Computed values

A Zr atom (bonded to 4 N, and to 2 O of the surface) of intact adsorbed Zr(NMe2)4 on amorphous SiO2 with 4.1 OH per nm² (coverage 0.69 per nm²) was studied in r²SCAN on r²SCAN+rVV10 geometries (remark: one small patch, and a learned potential made the glass; the surface is metastable, as it has a lower form; at best metastable, as a reacted form is lower), where its ground-state q_Bader(Zr) equals 2.38 e, its Bader atomic charge q(Zr) in the core-hole final state, hole charge counted equals 2.30 e and its Bader electron gain ΔN of the adsorbate in response to core ionization (overestimates the transferred charge) equals 0.11.
Within DFT-r2SCAN, an O interstitial next to an O interstitial (O_i–O_i) in monoclinic zirconium oxide (P2_1/c) (charge state +2) is found to have a q_Bader(Zr) for one atom 3.9 Å from the defect center of 2.68 e, a q_Bader(O) for one atom 4.0 Å from the defect center (lower of 2 distinct values at this distance) of -1.35 e, a Bader charge of one O atom 4.0 Å from the defect center (higher value of the 2 types at that distance) of -1.28 e and a q_Bader(O) for one atom 4.2 Å from the defect center of -1.27 e.
A Zr atom (bonded to 4 N, and to N of the surface) of intact adsorbed Zr(NMe2)4 on bare TiN (100) substrate (surface concentration Γ = 0.86 nm⁻²) was studied in r²SCAN on r²SCAN+rVV10 geometries, where its ground-state q_Bader(Zr) equals 2.25 e, its Bader atomic charge q(Zr) in the core-hole final state, hole charge counted equals 1.91 e and its Bader electron gain ΔN of the adsorbate in response to core ionization (overestimates the transferred charge) equals 1.10.
A vacancy of O next to interstitial H in HfZrO4 (Pc) (polar orthorhombic phase, Hf and Zr in alternate (001) planes, charge -3, on the O site with 2 Zr at 2.04 to 2.16 Å and 1 Hf at 2.13 Å, atom: Zr with 1 H at 2.13 Å and 6 O at 2.14 to 2.85 Å, 2.0 Å from the defect) was studied in DFT-r2SCAN, where its Zr Bader charge q (ground state) equals 1.71 e and its Bader charge difference Δq of Zr (defective minus pristine crystal) equals -0.96 e.
A Zr atom (bonded to 4 N, and to O of the surface) of intact adsorbed Zr(NEtMe)4 on hydroxylated α-Al2O3(0001) surface with 15.3 bridging OH groups per nm² (surface concentration Γ = 0.73 nm⁻²) was studied in r²SCAN on r²SCAN+rVV10 geometries, where its ground-state q_Bader(Zr) equals 2.36 e, its Bader atomic charge q(Zr) in the core-hole final state, hole charge counted equals 2.25 e and its Bader electron gain ΔN of the adsorbate in response to core ionization (overestimates the transferred charge) equals 0.13.
Within r²SCAN+rVV10, Zr on free-standing 1L h-BN with a V_B whose 3 under-coordinated rim atoms are replaced by O (at the relaxed adatom position) is found to have a Bader partial charge of zirconium of 0.47 e, a local magnetic moment on the Zr atom from Hirshfeld partitioning of 3.03 μ_B, a net spin magnetization of 4 μ_B, a closest Zr–O distance of 2.33 angstrom and a closest Zr–B distance of 2.77 angstrom.
Within r²SCAN on r²SCAN+rVV10 geometries, a Zr atom (bonded to 4 N, and to O and Ru of the surface) of intact adsorbed Zr(NMe2)4 on 0.25 ML O(hcp)/Ru(0001)-(2×2) (surface concentration Γ = 0.99 nm⁻²) is found to have a ground-state q_Bader(Zr) of 2.33 e, a Bader atomic charge q(Zr) in the core-hole final state, hole charge counted of 2.13 e and a Bader electron gain ΔN of the adsorbate in response to core ionization (overestimates the transferred charge) of 0.89.
Within DFT-r2SCAN, Zr-for-Ti substitution in amorphous TiN (avg. over sites) (remark: a learned potential made the glass) is found to have a Bader partial charge of zirconium of 1.95 e, a Bader volume of Zr of 12.5 Å3, a m_Zr of 0.0 μ_B and a first-neighbour distance of the Zr atom of 2.12 angstrom.
A Zr atom (in C4H14N3Zr; bonded to 3 N, and to 2 N of the surface) of the adsorbed product of the step N-Zr(NMe2)3* + NH3 → N-Zr(NH2)(NMe2)2* + HNMe2 (earlier: Zr(NMe2)4 binds at N-H and loses NMe2 as HNMe2) on (0001) face of beta-Si3N4 bearing 6.0 NH2 and 6.0 NH species per square nanometre (surface concentration Γ = 0.67 nm⁻²) was studied in r²SCAN on r²SCAN+rVV10 geometries (remark: the product may have lower forms), where its ground-state q_Bader(Zr) equals 2.42 e, its Bader atomic charge q(Zr) in the core-hole final state, hole charge counted equals 2.34 e and its Bader electron gain ΔN of the adsorbate in response to core ionization (overestimates the transferred charge) equals 0.37.
A Zr atom (bonded to 8 O at 2.12 to 2.36 Å; 5.0 Å into the orthorhombic Hf0.5Zr0.5O2 from the electrode's outer plane that the polarization points towards) in a stack of TiN(111)–orthorhombic Hf0.5Zr0.5O2–TiN(111) sandwich structure with its oxygen content raised by 5.6 atoms/nm² was studied in DFT-r2SCAN (remark: one small model of the interface; the oxide has a head-to-head domain wall), where its q_Bader(Zr) in the ground state equals 2.66 e.
Within DFT-r2SCAN, interstitial Zr in amorphous W2N (geometry-optimized from the largest cavities, site average) (remark: a learned potential made the glass) is found to have a Bader charge of Zr at the saddle point of the lowest-barrier hop of 1.95 e, a Bader atomic volume of Zr at the saddle point of the lowest-barrier jump of 12.1 Å3, a magnetic moment of Zr at the saddle point of the lowest-barrier hop of 0.0 μ_B and a distance from Zr to its nearest atom at the easiest hop's saddle of 2.10 angstrom.
Within DFT-r2SCAN, a Zr-on-Al substitution (Zr_Al) in titanium trialuminide (TiAl3) (I4/mmm) (lowest-energy inequivalent site) is found to have a partial charge on zirconium from Bader analysis of 0.57 e, a Zr site moment, m(Zr) of 0.0 μ_B, a relaxation volume of 9.1 Å3, a nearest Zr–Ti separation of 2.82 angstrom and a nearest Zr–Al separation of 2.90 angstrom.
Within r²SCAN on r²SCAN+rVV10 geometries, a Zr atom (bonded to 4 Cl, and to 2 Si of the surface) of intact adsorbed ZrCl4 on clean Si(100)-p(2×2) with buckled dimers (surface concentration Γ = 0.85 nm⁻²) (remark: partly dissociated, with a bond stretched by over 18%; at best metastable, as a reacted form is lower; less sure, as electrons probably drifted into a level that the hole pulls down) is found to have a Bader atomic charge q(Zr) in the core-hole final state, hole charge counted of 1.71 e and a Bader electron gain ΔN of the adsorbate in response to core ionization (overestimates the transferred charge) of 0.88.
Within r²SCAN (VASP), zirconium on an indium site at a coherent twin boundary (CTB) on (111) in indium(III) phosphide (InP) (F-43m) (rotation twin, q = +1) is found to have a Q_Bader(Zr), site nearest the fault plane of 1.8 e, a minimum Zr–P separation for the site nearest the fault plane of 2.531 angstrom, an off-center displacement of Zr at the site closest to the fault plane of 0.01 angstrom, a QTAIM charge of Zr at a site remote from the fault of 1.9 e, a d_min(Zr–P) far from the fault of 2.539 angstrom and an off-center displacement of Zr far from the fault of 0.00 angstrom.
A vacant In site next to a Zr-on-In substitution (Va_In–Zr_In) in bixbyite indium sesquioxide (Ia-3) (charge -2, on the In site with 6 O at 2.18 Å and the In site with 6 O at 2.13 to 2.23 Å, atom: Zr with 6 O at 1.98 to 2.26 Å, part of the defect) was studied in DFT-r2SCAN, where its Zr Bader charge q (ground state) equals 2.62 e.
A vacant Zr site (Va_Zr) in zircon-type ZrSiO4 (charge -4, atom: Zr with 8 O at 1.97 to 2.45 Å, 3.5 Å from the defect) was studied in DFT-r2SCAN, where its Zr Bader charge q (ground state) equals 2.72 e and its Bader charge difference Δq of Zr (defective minus pristine crystal) equals -0.03 e.